Calculated properties

Li2PtOsO6 (lithium platinum osmium oxide) [R-3], neutral platinum vacancy (V_Pt), 40-atom cell by MS2 -> DOS within ~0.4 eV of E_F 0.322 states/eV per atom
cubic Laves phase Al2Ca, tin on the aluminum site (Sn_Al), 1 in 16 by DFT (PBEsol) -> DOS within ~0.4 eV of E_F 0.489 states/eV per atom
VTaC2 (vanadium tantalum carbide) [P4/mmm], tungsten on the tantalum site (W_Ta), 1 in 8 by DFT (PBE) -> DOS within ~0.4 eV of E_F 0.524 states/eV per atom
SrZn2Sb2 (strontium zinc antimonide) [P-3m1], neutral strontium-on-zinc antisite (Sr_Zn), 30-atom cell by DFT (PBEsol) -> DOS within ~0.4 eV of E_F 0.063 states/eV per atom
Sn5Ge3 [P-43m] by DFT (r2SCAN) (remark: doubtful) -> DOS within ~0.4 eV of E_F 0.065 states/eV per atom
Ga4P3N [P-43m] by DFT (PBEsol) -> DOS within ~0.4 eV of E_F 0.045 states/eV per atom
zirconium carbosulfide MAX phase, chlorine on the carbon site (Cl_C), 1 in 8 by LAK -> DOS within ~0.4 eV of E_F 0.362 states/eV per atom
α′-Ag3In [Pm-3m] by DFT (PBEsol) (remark: doubtful) -> DOS within ~0.4 eV of E_F 0.314 states/eV per atom